Q: What does MEAM (force field) give for MnFe5Ni (R3m, #160)?
A: The bulk modulus B is 169 GPa.

Task: estimate the r²SCAN result for RePd2Co (I4/mmm).
Answer: bulk modulus B 273 GPa

Q: What does GGA-PBEsol give for SrSnS3 (Pm-3m, #221)?
A: The bulk modulus B is 62 GPa.

Q: What does HSE give for seifertite (silicon dioxide)?
A: The bulk modulus B is 333 GPa.
As measured, SiO2 (amorphous, fused quartz) has a bulk modulus of 36.4 GPa (ultrasonic).

Q: What does r²SCAN give for FeB2 (P6/mmm) (on the lattice of AlB2)?
A: The bulk modulus B is 189 GPa.

Q: What does vdW-DF2 give for Sc3Al (Pm-3m, #221)?
A: The bulk modulus B is 62 GPa.

Task: estimate the SevenNet-0 (machine-learned potential) result for Sr2Bi2O7 (Imma, #74).
Answer: bulk modulus B 97 GPa

Q: What does r²SCAN give for Pt5Zn3 (Pbam, #55)?
A: The bulk modulus B is 212 GPa.